DFT results

[DFT-r2SCAN] Sc2MgMn in P4/mmm: stiffness matrix element C11 = 90.4 GPa, stiffness matrix element C12 = 34.9 GPa, stiffness matrix element C13 = 47.7 GPa, stiffness matrix element C33 = 68.5 GPa, stiffness matrix element C44 = 52.1 GPa, stiffness matrix element C66 = 44.2 GPa
[DFT-r2SCAN] ThAgSn in P63/mmc: distance between the nearest silver and tin atoms = 2.76 Å, distance between the nearest thorium and tin atoms = 3.37 Å
[DFT-r2SCAN] LaGe (lanthanum monogermanide) in Cmcm: volume dependence of the magnetic moment, ∂ln m/∂ln V = -0.02, K = 66.1 GPa
[DFT-r2SCAN] Ca2Pt6Ge3 in P-62m: cell volume per atom = 18.4 Å^3/atom
[DFT-r2SCAN] ScPt in Cmcm: width of the hyperbolic region = 0.00 eV, interband ε2 averaged over 800–2500 nm = 36
[DFT-r2SCAN] Rb2KHfOF5 in I4mm: in-plane (ab) electron effective mass = 0.54 mₑ, effective electron mass in the c direction = 0.53 mₑ
[DFT-r2SCAN] BaZn2SnSi in I4mm, Mössbauer hyperfine parameters of 119Sn: Sn IS vs. CaSnO3 or SnO2 = 1.83 mm/s, quadrupole splitting (QS) at the Sn site = -0.83 mm/s, principal component of the electric field gradient at the tin site = 10.1 ×10²¹ V/m², quadrupole asymmetry parameter for tin = 0.00
[r2SCAN+rVV10] RbAuBr2Cl in I4/mmm: average net Bader charge per Rb atom = 0.89 e, average net Bader charge per Au atom = 0.46 e, average net Bader charge per Br atom = -0.40 e, average net Bader charge per Cl atom = -0.55 e
[r2SCAN shifted to the HSE06 gap] AgPS3 in C2/m: calculated E_onset − Eg = 0.33 eV, absorption threshold for vertical transitions at α = 10 μm⁻¹ = 3.42 eV, linear absorption coefficient (direct transitions, 589 nm) = 0.00 per μm, ideal solar cell efficiency for a 0.5 μm thick absorber with direct absorption only = 8.0 %
[r2SCAN+U] Na4CuPoO6 in C2/c: E_f = -1.46 eV per atom
[DFT-HSE06] KBiCdCl6 in P-31c: calculated band-gap energy = 5.01 eV
[DFT-r2SCAN] BaCaAuSi3 in Fmmm: electronic density of states N(EF) with SO coupling = 0.15 per eV per atom
[DFT-r2SCAN] La2Pd6Au in P-3m1: imaginary part of the interband dielectric function at 0.5 eV = 28, imaginary part of the interband dielectric function at 0.75 eV = 34, imaginary part of the interband dielectric function at 1 eV = 26, imaginary part of the interband dielectric function at 1.25 eV = 26, imaginary part of the interband dielectric function at 1.5 eV = 28, imaginary part of the interband dielectric function at 2 eV = 21
[r2SCAN+U] SnMoF6 in P-1: effective mass of holes at 24° to the bc-plane normal = 2.1 mₑ, hole effective mass mh* at 2° to the [111] axis = 2.4 mₑ, hole effective mass mh* at 12° to the [01−1] axis = 9.0 mₑ
[DFT-r2SCAN] Ni3Pd2AuSe8 in R3m: volume dependence of the magnetic moment, ∂ln m/∂ln V = 5.14, K = 91.4 GPa
[r2SCAN+U+rVV10] Cs3AgCo2Br8 in P-3m1: average net Bader charge per Cs atom = 0.86 e, average net Bader charge per Ag atom = 0.56 e, average net Bader charge per Co atom = 1.07 e, average net Bader charge per Br atom = -0.66 e